DFT results

1. freestanding ZrO2 membrane with (-111) faces and 6 cation layers, derived from the monoclinic P21/c polymorph, bare, doped with 1 Al for Zr and 1 F for O per 44 Å² cell, dopants in the middle layers: r2SCAN+rVV10 (remark: not checked against measurements) average effective coordination number (ECN) of aluminum atoms 5.9, mean Al bond distance 1.942 Å, average net Bader charge per Al atom 2.53 e, mean cation coordination number of F 3, mean F bond distance 2.150 Å, average net Bader charge per F atom -0.85 e
2. Cu substituting for Sc at the coincidence interface of Al3Sc(111) with Ru(0001), one solute atom per 0.87 nm², matched at 3:13 surface cells, rotated by 16.1°, Ru strained by 2.7% and 2.7%: RPBE (remark: the same calculation in r2SCAN missed its lab check; an idealized interface, with no sites tried inside the Ru; the conductor would break within itself first) change in ideal work of separation per segregant atom, Rice-Wang thermodynamic model, segregant on the Al3Sc fracture surface (negative if embrittling) 0.93 eV
3. Si vacancy near the interface of a SiO2 layer on 4H-SiC(11-20), 0.7 Å into 4H-SiC from interface 1, site bonded to 3 C + 1 O: HSE (remark: one site in one model) net spin polarization N↑ − N↓ in charge state -2 2 μB, d_min(O-C) across the vacancy, q = -2 2.57 Å, maximum on-site spin moment from Hirshfeld partitioning, on C, charge state -2 0.58 μB
4. amorphous Ga-Zn mixed oxide with a molar Ga-to-Zn ratio of 1:1, O atom (bonded to 2 Ga and 1 Zn; 2.68 Å from the defect) at an O vacancy (charge 0; the missing O was bonded to 2 Ga and 1 Zn; nearest metals Ga at 1.2 Å, Ga at 1.6 Å, Zn at 2.1 Å, Zn at 2.8 Å and Ga at 3.2 Å): r²SCAN (remark: not checked against measurements; a learned potential made the glass; with the core hole its sign may differ) initial-state contribution to the O 1s binding energy shift from the average over O atoms in the defect-free film -0.03 eV, initial-state O 1s core-level binding energy shift relative to the same atom in the defect-free structure 0.07 eV
5. hydroxylated monoclinic HfO2(-111), with 2.3 terminal OH and 2.3 bridging OH per nm², gain peak (mostly the O-H stretch of hydrogen-bonded OH bonded to two Hf; the 3rd highest in wavenumber of 3 such) in the infrared difference spectrum (after less before, reacting groups only, field normal to the surface, 20 cm-1 line width) of the step O-H* + TiCl4 → O-TiCl3* + HCl, 1.3 nm² cell: r2SCAN+rVV10 (remark: not checked against measurements; the product may have lower forms) per-cell gain in infrared absorption intensity, given as that of one equally tall line 26 km/mol
6. O vacancy with added 2 F near the interface of SiO2 on Si(001) (model 2), 1.4 Å into the a-SiO2 from interface 1: HSE (remark: one site in one model; not checked against measurements) binding energy (positive if bound) relative to 2 separate atoms of interstitial F 5.4 Å into the amorphous SiO2 (Fermi level at the VBM of Si) 5.03 eV, binding energy (positive if bound) relative to 2 separate atoms of interstitial F 5.4 Å into the amorphous SiO2 (Fermi level at mid-gap of Si) 3.91 eV, binding energy (positive if bound) relative to 2 separate atoms of interstitial F 5.4 Å into the amorphous SiO2 (Fermi level at the CBM of Si) 2.78 eV
7. TaAl3 in No. 139, D022 structure, shear on the (110) plane in the [1-11] direction, remaining stresses relaxed to zero: r²SCAN length of the most stretched Ta–Al bond at 17.5% shear strain 3.159 Å
8. GaAs, rhodium interstitial, N↑ − N↓ equivalent to 2 μB at q = +1 and 1 μB at q = 0: HSE (remark: other motions may carry the capture; such barriers missed their lab check, and real ones can be far lower) Marcus electron-capture barrier, q = +1 0.20 eV
9. alpha-Al2O3 in No. 167, nickel interstitial, neutral charge state, defect density 1×10²⁰ cm⁻³: PBEsol (partly with r2SCAN force constants) + T-matrix and Boltzmann transport (remark: the same calculation in r2SCAN missed its lab check) average inverse relaxation time for phonon-defect scattering at 2 THz (force-constant change ΔK only) 4.1 ns⁻¹, average inverse relaxation time for phonon-defect scattering at 3 THz (force-constant change ΔK only) 51 ns⁻¹, average inverse relaxation time for phonon-defect scattering at 4 THz (force-constant change ΔK only) 190 ns⁻¹, average inverse relaxation time for phonon-defect scattering at 6 THz (force-constant change ΔK only) 140 ns⁻¹, average inverse relaxation time for phonon-defect scattering at 8 THz (force-constant change ΔK only) 150 ns⁻¹, average inverse relaxation time for phonon-defect scattering at 12 THz (force-constant change ΔK only) 170 ns⁻¹
10. β-Ga2O3 in No. 12, defect pair of an oxygen vacancy and lithium at the gallium position, charge +1, spin 1/2, on the Ga site with 4 O at a mean 1.84 Å and the O site with 3 Ga at a mean 1.91 Å, about C1 symmetry, nucleus: Ga with 4 O at 1.83 to 1.89 Å, 1.89 Å from the atom with the most spin: PBEsol on HSE06 geometries (remark: the isotropic part lacks core polarization) A_iso(⁶⁹Ga) -65.8 MHz, anisotropic part (A∥ − a_iso)/2 of the ⁶⁹Ga hyperfine interaction 1.44 MHz
11. polar Pca2₁ phase of ZrO2 with 3.12 cat.% Sr and 6.25 cat.% Ta, zero external stress, single Zr29Ta2SrO64 SQS cell, concerted ferroelectric switching by O migration across the cation layers via Pbcm: r2SCAN+rVV10 volume per cation site at the transition state 33.28 Å3, computed band gap Eg (at the transition state) 4.11 eV
12. bare Mo(110), ordered monolayer of the carboxylic acid C7H5F9O2 (R-COOH → RCOO* + ½ H2, R = 1H,1H,2H,2H-perfluorohexyl), 2.86 molecules per nm², 1 per cell: optB88-vdW on rev-vdW-DF2 geometries (remark: not checked against measurements; a carboxylate has bent over, and binds through its carbon too) ΔE_rxn per molecule (vs uncoated surface + gas, negative if favourable) -2.97 eV
13. amorphous In-Ga oxide (In:Ga = 3:1), In atom (bonded to 6 O; 3.94 Å from the defect) at two interstitial H from a split H2 (charge 0; as one H on metal and a hydroxyl; the metals nearest to either H are In at 1.9 Å, In at 2.4 Å, Ga at 2.4 Å, In at 2.5 Å and In at 2.9 Å): HSE06 on r2SCAN geometries (remark: such values missed their lab check, which had only other elements; a learned potential made the glass) ¹¹⁵In NQCC (C_Q) 215 MHz
14. CH3(ads) on (Al,Ir)-terminated IrAl(110) with preadsorbed Al (3.9 nm⁻²), in-plane cell area 1.02 nm²: r2SCAN+rVV10//rev-vdW-DF2 (remark: the same calculation in rev-vdW-DF2 missed its lab check on clean surfaces) surface binding energy of the adsorbate, Eb (negative if bound) -2.97 eV, weakening of adsorption relative to the clean surface (positive if weaker) -1.04 eV
15. non-crystalline In–Ga–Zn oxide with [In]:[Ga]:[Zn] = 1:3:6, Zn atom (bonded to 4 O at 1.89 to 2.10 Å) (the lower in coupling of 2 such), defect-free quenched configuration #8: r2SCAN with semicore states (remark: such values missed their lab check; a learned potential made the glass) nuclear quadrupole coupling constant C_Q of ⁶⁷Zn -18.4 MHz
16. diffusion of the interstitial C along the coincidence interface of RuAl(110) with N-terminated TiN(111), matched at 13:21 surface cells, rotated by 11.3°, TiN strained by 1.7% and -1.2%: r²SCAN (remark: this method missed its lab check; an idealized interface) migration activation energy Ea,m parallel to [001] 1.85 eV, migration activation energy Ea,m parallel to [1-10] 1.85 eV, excess migration barrier over bulk for the easiest direction 0.13 eV, migration barrier in the easiest direction minus the bulk's, plus the segregation energy -0.14 eV
17. oxygen vacancy (V_O) in low-density amorphous InGaZnO4 (ρ = 5.24 g/cm³), Fermi energy at EC, chemical potential set by ½O2: HSE (remark: a learned potential made the glass; not checked against measurements) root-mean-square deviation of the formation energy from its site average, charge +2 0.73 eV
18. ferroelectric LiTaO3, rhenium at the tantalum position, using elemental reference phases for the atomic chemical potentials: HSE (remark: a hybrid suits this metal reservoir poorly; not checked against measurements) formation energy with the Fermi level at midgap 5.31 eV, preferred defect charge q with the electron chemical potential at mid-gap 2 e, E_f(q = +2, EF = E_VBM) -0.11 eV, E_f(q = +1, EF = E_VBM) 2.74 eV, E_f(q = 0, EF = E_VBM) 5.86 eV, E_f(q = -1, EF = E_VBM) 9.24 eV
19. reaction ZrCl4* → ZrCl3* + Cl* on Al-terminated D023-ZrAl3(110): harmonic transition-state theory on r2SCAN+rVV10//rev-vdW-DF2 (remark: the same calculation in rev-vdW-DF2 missed its lab check on barriers) 200 °C forward rate constant, log10(k/s⁻¹) 1.5, 300 °C forward rate constant, log10(k/s⁻¹) 3.6, 400 °C forward rate constant, log10(k/s⁻¹) 5.1, log10 of the reverse rate constant in s⁻¹ at 300 °C, per site at unit coverages 7.7, log10 of the reactive sticking probability at 300 °C 0.0
20. a regular O atom near the interface of SiO2 on Si0.5Ge0.5(001) strained to Si, 0.3 Å into the Si0.5Ge0.5 from interface 1, total charge +1, reaction: H in a bond of the channel → H on the interface's O: r2SCAN + transition-state theory with a kT/h prefactor (remark: one path at one site in one model; more than one step, with one saddle converged; not checked against measurements) log10(k_forward [s⁻¹]), ZPE included, at 125 °C -7.3, log10(k_forward [s⁻¹]), ZPE included, at 400 °C 1.2, log10(k_rev/s⁻¹) with zero-point energy correction at 125 °C -2.4, log10(k_rev/s⁻¹) with zero-point energy correction at 400 °C 4.1
21. α-quartz SiO2(0001) with 9.7 geminal silanols per nm², reaction O-H* + InMe3 → O-InMe2* + CH4 (first ligand exchange), A = 1.44 nm² per surface cell: HSE06-D3(BJ)//r2SCAN+rVV10 (remark: r2SCAN+rVV10 missed its lab check on barriers) surface reaction barrier from the adsorbed reactant, E_act 0.57 eV, ETS relative to separated reactants -0.16 eV, backward barrier from the adsorbed products 1.96 eV, energetic span δE, max(Ej − Ei) with state j after state i, desorption included 0.57 eV
22. abstraction reaction Al(C2H5)3 + F → Al(C2H4)(C2H5)2 + HF in the gas phase: ωB97X-D3(BJ) Hirshfeld stockholder charge on the first product's aluminum atom 0.48 e, F-H distance (new bond, second product) 0.93 Å, MBO of the newly formed F–H bond in product 2 0.97, Hirshfeld charge on F in the second product -0.22 e
23. transition state of the gas-phase protolysis InCp + CH3C(O)OH → In(CH3C(O)O) + CpH, reaction path with spin multiplicity 1: ωB97X-D3(BJ) magnitude of ν_imag 1456 cm-1, sum of Hirshfeld charges on the atoms of the first reactant 0.17 e
24. gas-phase ligand exchange Ir(Me-amd)(CO)2 + Si2H6 → IrH(CO)2 + CH3NC(CH3)N(CH3)SiH2SiH3, Me-amd: N,N'-dimethylacetamidinate: transition-state theory with Eckart tunneling on ωB97M-V//ωB97X-D3(BJ) (remark: not checked against measurements) log10 of the high-pressure-limit rate constant (cm³ molecule⁻¹ s⁻¹) at 100 °C -24.6, log10 of the high-pressure-limit rate constant (cm³ molecule⁻¹ s⁻¹) at 200 °C -21.2, log10 of the high-pressure-limit rate constant (cm³ molecule⁻¹ s⁻¹) at 300 °C -19.9, log10 of the high-pressure-limit rate constant (cm³ molecule⁻¹ s⁻¹) at 400 °C -19.2
25. SiF3N(CH3)2 adsorbed on Ni-terminated δ-Ni2Si(100) (axes b < a < c): rev-vdW-DF2 (remark: this method missed its lab check on binding energies) adsorption Gibbs free energy ΔG_ads(T, p) at T = 200 °C and p = 10 Pa, harmonic approximation 0.28 eV
26. h-BN, defect pair of oxygen at the nitrogen position and nitrogen on the boron site, at the measured lattice, charge 0, spin 1/2, about Cs symmetry, nucleus: N with 1 N at 1.39 Å and 2 B at 1.44 to 1.48 Å, 1.39 Å from the atom with the most spin, mean of 2 alike: HSE smallest-magnitude principal value of the ¹⁴N hyperfine tensor 4.26 MHz, intermediate-magnitude principal value of the ¹⁴N hyperfine tensor -5.45 MHz, largest-magnitude principal value of the ¹⁴N hyperfine tensor -6.41 MHz, core spin-polarisation contribution to the ¹⁴N Fermi contact term -2.39 MHz
27. the reaction Rh(CH2CHCHCH2)(Cp)* → Rh(CH2CHCCH2)(Cp)* + H* on Rh(211) precovered with 7.9 NH per nm², 1.78 nm² cell: harmonic transition-state theory on optB88-vdW//rev-vdW-DF2 (remark: the same calculation in rev-vdW-DF2 missed its lab check on clean surfaces' barriers; may be too fast, as any rise to the separated fragments isn't counted) 200 °C forward rate constant, log10(k/s⁻¹) 4.8, 300 °C forward rate constant, log10(k/s⁻¹) 6.1, 400 °C forward rate constant, log10(k/s⁻¹) 7.0, log10 γ (reaction probability per gas-phase collision with the surface, no blocking by the layer, 300 °C) -1.8
28. aqueous reaction of water with the GaN model cluster Ga(OH)F(H2O)-NHGa(OH)2(H2O) that breaks the Ga–N bond, +3 explicit H2O, pure H2O, hydrolysis: LC-ωPBE-D3(BJ)/SMD//B3LYP-D4 (remark: this method missed its lab check; includes the metal's uptake of water; the metal may hold too few waters; forms with a further bridge, which can be much lower, were left out) ΔG(separated reactants → reactant complex) at 25 °C -4.7 kJ mol⁻¹, Gibbs energy of the activated complex for gallium–nitrogen bond rupture minus that of the isolated reactants at 25 °C 56.1 kJ mol⁻¹, relative Gibbs energy of the post-reaction complex (25 °C, separated reactants as zero) -16.8 kJ mol⁻¹
29. clean InAs (110), reaction P (adatom) + As (top layer) → P (top layer) + As (adatom) (incorporation of an adatom), A = 1.57 nm² per surface cell: r2SCAN+rVV10 Bader charge of P as an adatom -0.46 e, Bader charge of the P atom in the top layer -0.81 e
30. perovskite CaTiO3/CaZrO3 (111) superlattice, 1/1 cation-plane sequence, zero-stress P21/c monodomain, pseudocubic convention a ≤ b ≤ c, fixed-strain response at 0 K: GGA-PBEsol (remark: the same calculation in r2SCAN+rVV10 missed its lab check; r2SCAN+rVV10 overestimates undoped CaTiO3's permittivity) cross-plane relative permittivity εr between applied fields of ±1 MV/cm 60.8, field-induced out-of-plane polarization at 1 MV/cm 5.29 μC/cm², energy-storage density W at E = 1 MV/cm (E ⊥ layers) 2.63 J/cm³
31. hexagonal La2O3, vanadium at the lanthanum position, N↑ − N↓ equivalent to 1 μB at q = +1 and 2 μB at q = 0: HSE (remark: such energies were too low in their lab check) vertical luminescence energy for conduction-band electron capture, initial defect charge +1 0.79 eV, E_opt (vertical), electron photoionization to the conduction band from charge 0 3.63 eV
32. 5-fold site on the GaF3(01-12) surface, ligand transfer F* + AlCl(CH3)2 → Cl* + AlF(CH3)2, which hands Cl to a top Ga atom (originally bonded to 5 F; already with 2 Cl in place of as many F), surface area of 2.01 nm² per cell: ωB97M-V//r2SCAN+rVV10 (remark: not checked against measurements) binding energy of the reactant on the surface before reaction (negative if bound) -2.31 eV